fcc Zr(100) surface by r2SCAN -> WF 3.85 eV [expt.: Zr (P63/mmc): work function 4.05 eV (thermionic)]
ThGe2(100) surface (space group Cmmm) by r2SCAN -> WF 3.94 eV
VGe2(0001) surface (space group P6222) by r2SCAN -> WF 4.31 eV
YCr2B6 (space group Immm), (121) surface, no spin by r2SCAN -> WF 4.35 eV